{"compound": "a single Ru adatom at an A step (with a square microfacet), with Ta in every third site of its edge, of Ru(0001)", "method": "PBEsol", "remark": "the added element's arrangement is assumed", "nearest-neighbor Ru distance at the step foot [Å]": 2.46, "QTAIM charge at the foot of the step [e]": -0.05, "magnitude of the Hirshfeld-partitioned spin moment at the step foot [μB]": 0.00}
{"compound": "single Rh adatom at an Ru-substituted B-type step of Rh(111), with every second edge atom replaced by Ru", "method": "PBEsol", "remark": "the added element's arrangement is assumed", "nearest-neighbor Ru distance at the step foot [Å]": 2.48, "QTAIM charge at the foot of the step [e]": -0.05, "magnitude of the Hirshfeld-partitioned spin moment at the step foot [μB]": 0.00}